Calculated properties

| crystal | system | functional | remark | free surface segregation energy E_seg (bulk Mo substitutional reference, most stable site on either fracture surface, exothermic negative) [eV] |
|---|---|---|---|---|
| Fe at the Σ3 (112)[1-10] symmetric tilt grain boundary in bcc Mo | one solute atom per 0.73 nm² | DFT-r2SCAN | not checked against measurements | -0.53 |